First-principles data

Within PBE+D3(BJ), ZnSn2CaO4 (I4mm, no. 107) (+2% biaxial strain in the (001) plane) is found to have an out-of-plane strain normal to (001) of -3.152 %.